## ordered Hg$_{0.4}$Cd$_{0.6}$Te in No. 160, +1% (11-20) biaxial strain
HSE06 results
cell volume per atom: 36 Å^3/atom

## SnNiAu$_2$ in No. 160
PBEsol results
cell volume per atom: 18 Å^3/atom